r²SCAN+rVV10 predicts that a Cl atom (bonded to 3 Ru of the surface) of reacted ClF3 (split into Cl (on Ru) and 3 × F (on Ru)) on adsorbate-free Ru (0001) facet (0.99 nm⁻² coverage) (remark: other products may be lower) has a minimum adsorbate–substrate bond length d(Cl–Ru) of 2.45 Å, a Cl-Ru bond length to surface (max) of 2.48 Å and a height relative to the topmost heavy atom of the surface before adsorption of 1.9 Å.